DFT results

r²SCAN+rVV10 with HSE06 band edges predicts that Im-3m Nb(110) on P63/mmc Mg3BN3(10-10) (remark: this method failed a lab check: a barrier's change between two metals on one substrate) has an electron barrier of 0.699 eV and a hole barrier of 1.88 eV.